Computed values

optB88-vdW gives a (010) film of AgF2 (about 11 Å thick) an electron work function of 7.60 eV.

DFT (r2SCAN) gives hexagonal Pd3Pt (11-20) in P-6m2 (4.1 Å thick layer) an electron work function of 4.81 eV.

DFT (PBEsol) predicts that monoclinic TiHfN (001) in C2/m (4.8 Å thick layer) has an electron work function of 3.92 eV.

WC predicts that the (10-10) surface of CoPt5 in P-62m (8.2 Å film) has an electron work function of 5.24 eV.

DFT (r2SCAN) gives trigonal Hf4CN3 (10-10) in P-3m1 (13.6 Å thick layer) an electron work function of 3.57 eV.

DFT (PBEsol) gives tetragonal Ga2Co3V (110) in P4/mmm (3.8 Å thick layer) an electron work function of 4.63 eV.

r2SCAN+rVV10 gives trigonal BiIn5Ag2Ni2 (11-20) in P3m1 (6.8 Å thick layer) an electron work function of 4.27 eV.

hybrid DFT (HSE06) gives Cu3Au-type Ir3Ti (311) (3.5 Å thick layer) an electron work function of 4.63 eV.

HISS gives the (100) surface of LaAu2Ag2 in I4/mmm (6.0 Å film) an electron work function of 3.50 eV.

DFT (r2SCAN) gives a selenium substitutional on sulfur (next to 2 Mn and 1 Ta) in a sheet of Mn2TaS6 (1 out of 18) (remark: doubtful: the result may have an error that comes from the set-up or the analysis) an electron work function of 5.37 eV.

v2-sregTM gives the (0001) surface of TiW3 in R-3m (5.5 Å film) an electron work function of 4.04 eV.

hybrid DFT (HSE06) gives tetragonal Al5AgNi4 (110) in P4/mmm (8.1 Å thick layer) an electron work function of 4.71 eV.

DFT (r2SCAN) gives a (10-10)-oriented slab of Rh2Mg (with a thickness of about 13 Å) an electron work function of 4.05 eV.

HISS predicts that monoclinic Ru2V5 (001) in C2/m (13.1 Å thick layer) has an electron work function of 3.74 eV.

EV93 gives the (100) surface of PdCu5 in Cmmm (5.5 Å film) an electron work function of 4.07 eV.

DFT (PBEsol) predicts that rhombohedral Hf3N2 (10-11) in R-3c (9.1 Å thick layer) has an electron work function of 3.12 eV.

hybrid DFT (HSE06) gives the (100) surface of BaAu3Ge in I4mm (9.5 Å film) an electron work function of 3.63 eV.

hybrid DFT (HSE06) gives tetragonal CuPt2Y (100) in I4/mmm (8.2 Å thick layer) an electron work function of 3.54 eV.

DFT (r2SCAN) gives orthorhombic PtGeS (110) in Pca21 (8.3 Å thick layer) an electron work function of 5.35 eV.

DFT (LDA) gives tetragonal Al3AgCo2 (110) in P4/mmm (4.0 Å thick layer) an electron work function of 4.78 eV.

HSEsol predicts that cubic SnZnRhIr (110) in F-43m (6.6 Å thick layer) has an electron work function of 4.82 eV.

DFT (r2SCAN) predicts that tetragonal ZnCr4V5 (110) in P4/mmm (4.1 Å thick layer) has an electron work function of 4.66 eV.

DFT (PBEsol) predicts that the (110) surface of Y5Sc4Rh4 in I4/m (8.3 Å film) has an electron work function of 2.90 eV.

DFT (PBEsol) predicts that tetragonal ZnAuFe (101) in P4/nmm (11.3 Å thick layer) has an electron work function of 4.44 eV.